{"formula": "ZrO2 (polar orthorhombic Pca2₁) doped with Ba on 6.25% of the cation sublattice and charge-balanced by vacancies on 3.12% of O sites", "case": "(111) film with εxx = εyy = -2% in the film plane, one quasirandom Zr30Ba2O62 supercell, monodomain, index 1 for the long axis, index 3 for the polarization direction relative to fluorite", "xc": "r2SCAN", "remark": "not checked against measurements", "piezoelectric modulus e33 [C m⁻²]": -2.26, "piezoelectric modulus e31 [C m⁻²]": -1.43, "piezoelectric modulus e32 [C m⁻²]": -2.81, "piezoelectric modulus e15 [C m⁻²]": -0.29, "piezoelectric modulus e24 [C m⁻²]": 0.59}
{"formula": "Si", "case": "Ge-vacancy complex (V(Si)–Ge(Si)), net magnetization 0 μB (q = +2), 1 μB (q = +1)", "xc": "DD-r2SCAN", "remark": "such values missed their lab check", "free-to-bound emission linewidth at 0 K (electron capture in charge state +2) [eV]": 0.08}